Compound & Space group & Case & measured & Functional & Result \\
\hline
L10 MnGa & P4/mmm & (201) surface & - & r2SCAN+rVV10 & work function 4.36 eV \\
Co20Al3B6(110) slab & No. 225 & - & - & r2SCAN meta-GGA & surface energy 2.53 J/m2 \\
full-Heusler Rh2MnPb & - & - & saturation moment per atom 1.03 μB (L2_1) & r2SCAN meta-GGA & magnetic moment 1.26 μB/atom \\
MgCd2ZnTe4 & I-4 & gap: HSE06, wavelength: 248, period: 100, width: 30, height: 210 & - & r2SCAN with the gap of HSE06, with independent particles & film's refractive index n at 248 nm 3.09; film's extinction coefficient k at 248 nm 1.92 \\